Computed values

Formula & Space group & Theory & Remark & Formation energy from the elements [eV/atom] \\
\hline
Ag$_8$Ga intermetallic & I4/mmm & MACE-MPA-0 (machine-learned potential) & - & -0.01 \\
URhGa$_5$ intermetallic & P4/mmm & HSE & - & -0.55 \\
Pd$_6$AlPb intermetallic & Amm2 & HSE & doubtful: it includes the strain energy of another functional's geometry & -0.61 \\
tantalum aluminum selenide (Ta$_2$AlSe$_2$) & R$\bar{3}$m & LAK & doubtful: it includes the strain energy of another functional's geometry & -0.37 \\
Si$_2$CAs$_4$ & Aea2 & GGA-PBEsol & - & 0.53 \\
PdCuAuIn intermetallic & Pmmm & r²SCAN & - & -0.28 \\
Zn$_2$SrK$_2$Se$_3$S & P$\bar{1}$ & GGA-PBEsol & doubtful: it relaxed to a cell whose proportions differ from the given one's by over 8% & -1.19 \\
PbSi$_4$C$_4$Sn & Cm & GGA-PBEsol & - & 0.44 \\
TiMoMn$_4$ intermetallic & F$\bar{4}$3m & MACE-MPA-0 (machine-learned potential) & - & -0.20 \\
Ni$_4$Au$_5$ intermetallic & I4/mmm & r²SCAN & doubtful: it includes the strain energy of another functional's geometry & 0.13 \\
barium ruthenium oxide (BaRuO$_4$) & I4$_1$/amd & r²SCAN & - & -1.82 \\
ordered Mg$_{0.25}$Cd$_{0.75}$S & I$\bar{4}$2m & HSE & - & -0.94 \\
WSnS$_2$Se$_2$ & C2/m & PET-OMat-S (machine-learned potential) & doubtful: it includes the strain energy of another functional's geometry & -0.32 \\
CdLi$_2$GeS$_3$Te & Cm & MACE-MPA-0 (machine-learned potential) & - & -0.75 \\
scandium oxide (Sc$_2$O) & P$\bar{3}$m1 & SevenNet-l3i5 (machine-learned potential) & - & -1.90 \\
ordered Cd$_{0.8}$Hg$_{0.2}$S$_{0.8}$Te$_{0.2}$ & Imm2 & WC & - & -0.50 \\